According to HSE06 on r2SCAN geometries, an O atom (bonded to 1 In, 2 Ga and 1 Zn at 1.83 to 2.26 Å) in glassy InGaZnO4 (pristine structure from quench run 7) (remark: such values missed their lab check; a learned potential made the glass) has a nuclear quadrupole coupling constant C_Q of ¹⁷O of -2.51 MHz.
At the LAK on r2SCAN geometries level, an O atom (bonded to 1 In, 1 Ga and 1 Zn; 2.60 Å from the defect) at interstitial H (charge -1; as H on metal; nearest metals Zn at 1.6 Å, Zn at 1.7 Å, Ga at 3.1 Å, In at 3.3 Å and In at 3.3 Å) in amorphous In-Ga-Zn oxide (In:Ga:Zn = 3:1:2) (remark: such values missed their lab check; a learned potential made the glass; usually not the lowest form at this charge) shows a nuclear quadrupole coupling constant C_Q of ¹⁷O of 4.26 MHz.
At the DFT (r2SCAN) level, an O atom (bonded to 3 Ga at 1.85 to 1.96 Å) (the higher in coupling of 2 such) in glassy Ga2O3 (pristine structure from quench run 2) (remark: such values missed their lab check; a learned potential made the glass) shows a nuclear quadrupole coupling constant C_Q of ¹⁷O of 5.18 MHz and a quadrupolar asymmetry parameter η_Q of 0.17.
According to r2SCAN with semicore states, an O atom (bonded to 1 In and 3 Zn at 1.93 to 2.08 Å) in amorphous indium gallium zinc oxide with an atomic ratio of In:Ga:Zn = 5:1:6 (pristine structure from quench run 4) (remark: such values missed their lab check; a learned potential made the glass) has a nuclear quadrupole coupling constant C_Q of ¹⁷O of -2.66 MHz.
According to DFT (r2SCAN), an O atom (bonded to 2 In and 2 Zn; 3.91 Å from the defect) at interstitial H (charge -1; as a hydroxyl; nearest metals Zn at 2.4 Å, Ga at 2.5 Å, In at 2.7 Å, In at 2.7 Å and In at 2.7 Å) in amorphous In-Ga-Zn oxide (In:Ga:Zn = 2:1:3) (remark: such values missed their lab check; a learned potential made the glass; metals trap two of the electrons, and in HSE06 such forms are almost never as stable as charge +1; includes a lasting rearrangement of the glass; the sign means little, as η is near 1) has a nuclear quadrupole coupling constant C_Q of ¹⁷O of -2.83 MHz and a quadrupolar asymmetry parameter η_Q of 0.91.
According to DFT (r2SCAN), an O atom (of a hydroxyl; neighbours In at 2.20 Å (which has 6 O), In at 2.29 Å (5 O); H at 0.982 Å; 0.98 Å from the defect) at interstitial H (charge -1; as a hydroxyl; nearest metals In at 2.5 Å, In at 2.6 Å, In at 2.6 Å, In at 2.7 Å and Zn at 3.4 Å) in amorphous indium gallium zinc oxide with an atomic ratio of In:Ga:Zn = 5:1:3 (remark: such values missed their lab check; a learned potential made the glass; it may ionize in a larger cell; metals trap two of the electrons, and in HSE06 such forms are almost never as stable as charge +1; includes a lasting rearrangement of the glass; the sign means little, as η is near 1) has a nuclear quadrupole coupling constant C_Q of ¹⁷O of 5.91 MHz and a quadrupolar asymmetry parameter η_Q of 0.82.
According to LAK on r2SCAN geometries, an O atom (bonded to 3 In and 1 Ga; 2.65 Å from the defect) at an O vacancy (charge +2; the missing O was bonded to 3 In; nearest metals In at 2.4 Å, In at 2.6 Å, In at 2.9 Å, In at 2.9 Å and Zn at 3.2 Å) in amorphous indium gallium zinc oxide with an atomic ratio of In:Ga:Zn = 10:1:1 (remark: such values missed their lab check; a learned potential made the glass) has a nuclear quadrupole coupling constant C_Q of ¹⁷O of 3.50 MHz.
At the LAK on r2SCAN geometries level, an O atom (bonded to 3 In at 2.07 to 2.15 Å) in a-InZnO (In:Zn = 1:1) (pristine structure from quench run 3) (remark: such values missed their lab check; a learned potential made the glass) shows a nuclear quadrupole coupling constant C_Q of ¹⁷O of 2.37 MHz.
According to DFT (r2SCAN), an O atom (bonded to 2 Ga and 1 Zn; 3.97 Å from the defect) at interstitial H (charge -1; as H on metal; nearest metals Zn at 1.7 Å, Zn at 1.7 Å, Ga at 2.8 Å, Ga at 3.0 Å and Ga at 3.4 Å) in amorphous In-Ga-Zn oxide (In:Ga:Zn = 1:3:2) (remark: such values missed their lab check; a learned potential made the glass; usually not the lowest form at this charge) has a nuclear quadrupole coupling constant C_Q of ¹⁷O of 5.15 MHz and a quadrupolar asymmetry parameter η_Q of 0.42.
According to DFT (r2SCAN), an O atom (bonded to 1 In and 2 Ga; 3.53 Å from the defect) at an O vacancy (charge 0; the missing O was bonded to 1 Ga and 3 Zn; nearest metals Zn at 1.5 Å, Zn at 1.6 Å, Zn at 1.6 Å, Ga at 2.7 Å and In at 3.5 Å) in amorphous indium gallium zinc oxide with an atomic ratio of In:Ga:Zn = 1:2:1 (remark: such values missed their lab check; a learned potential made the glass) has a nuclear quadrupole coupling constant C_Q of ¹⁷O of 6.12 MHz and a quadrupolar asymmetry parameter η_Q of 0.35.
At the DFT (r2SCAN) level, an O atom (bonded to 1 In, 1 Ga and 1 Zn; to 2 In, 1 Ga and 1 Zn without the defect; 3.58 Å from the defect) at an O vacancy (charge +2; the missing O was bonded to 1 In, 1 Ga and 1 Zn; nearest metals In at 2.8 Å, Zn at 2.9 Å, Ga at 3.1 Å, In at 3.3 Å and Ga at 3.5 Å) in amorphous indium gallium zinc oxide with an atomic ratio of In:Ga:Zn = 2:3:1 (remark: such values missed their lab check; a learned potential made the glass; includes a lasting rearrangement of the glass) shows a nuclear quadrupole coupling constant C_Q of ¹⁷O of 5.47 MHz and a quadrupolar asymmetry parameter η_Q of 0.88.
According to DFT (r2SCAN), an O atom (bonded to 2 In and 1 Ga; 2.78 Å from the defect) at an O vacancy (charge +2; the missing O was bonded to 4 In; nearest metals In at 2.3 Å, In at 2.3 Å, In at 2.5 Å, In at 3.0 Å and In at 3.2 Å) in a-InGaO (In:Ga = 3:1) (remark: such values missed their lab check; a learned potential made the glass; includes a lasting rearrangement of the glass) has a nuclear quadrupole coupling constant C_Q of ¹⁷O of 5.41 MHz and a quadrupolar asymmetry parameter η_Q of 0.28.
According to HSE06 on r2SCAN geometries, an O atom (bonded to 2 In, 1 Ga and 1 Zn at 1.86 to 2.23 Å) in amorphous indium gallium zinc oxide with an atomic ratio of In:Ga:Zn = 1:1:2 (pristine structure from quench run 5) (remark: such values missed their lab check; a learned potential made the glass; the sign means little, as η is near 1) has a nuclear quadrupole coupling constant C_Q of ¹⁷O of 2.75 MHz.
According to HSE06 on r2SCAN geometries, an O atom (bonded to 2 In and 1 Ga; 2.97 Å from the defect) at interstitial H (charge -1; as H on metal; nearest metals In at 1.7 Å, Ga at 2.5 Å, Ga at 2.6 Å, Ga at 3.3 Å and Ga at 3.3 Å) in amorphous indium gallium zinc oxide with an atomic ratio of In:Ga:Zn = 2:2:1 (remark: such values missed their lab check; a learned potential made the glass; the structure isn't a minimum in HSE06; usually not the lowest form at this charge) has a nuclear quadrupole coupling constant C_Q of ¹⁷O of 5.13 MHz.
According to HSE06 on r2SCAN geometries, an O atom (bonded to 3 In and 1 Zn; 2.71 Å from the defect) at interstitial H (charge -1; as a hydroxyl; nearest metals In at 2.6 Å, Zn at 2.6 Å, In at 2.6 Å, In at 2.6 Å and Zn at 2.7 Å) in amorphous In-Ga-Zn oxide (In:Ga:Zn = 2:1:1) (remark: such values missed their lab check; a learned potential made the glass; it may ionize in a larger cell; metals trap two of the electrons, and in HSE06 such forms are almost never as stable as charge +1) has a nuclear quadrupole coupling constant C_Q of ¹⁷O of 2.76 MHz.
At the LAK on r2SCAN geometries level, an O atom (bonded to 2 In and 1 Ga; 3.70 Å from the defect) at interstitial H (charge +1; as a hydroxyl; nearest metals Zn at 2.3 Å, In at 2.4 Å, Ga at 2.5 Å, Zn at 2.7 Å and In at 3.0 Å) in amorphous indium gallium zinc oxide with an atomic ratio of In:Ga:Zn = 4:2:3 (remark: such values missed their lab check; a learned potential made the glass; includes a lasting rearrangement of the glass) shows a nuclear quadrupole coupling constant C_Q of ¹⁷O of 5.53 MHz.